| Crystal | Space group | Case | Method | Remark | Thermopower S with 1e+18 carriers/cm³ at 900 K [μV/K] | Thermopower S with 1e+19 carriers/cm³ at 900 K [μV/K] | Thermopower S with 1e+20 carriers/cm³ at 900 K [μV/K] | Thermopower S with 1e+21 carriers/cm³ at 900 K [μV/K] |
|---|---|---|---|---|---|---|---|---|
| Ba3Sc2O5S | P4/mmm | holes | HSE06+SOC | - | 737 | 539 | 343 | 160 |
| Sr3YRhO6 | R-3c | holes | HSE06+SOC | The holes are so heavy that they may hop rather than move in bands, which the calculation assumes | 836 | 638 | 439 | 241 |